DFT results

Calculations on the (100) facet of LaCo$_2$Ga$_5$ intermetallic [Immm] (t$_{film}$ = 6.0 Å) with PBEsol yield a surface energy of 1.4 J/m².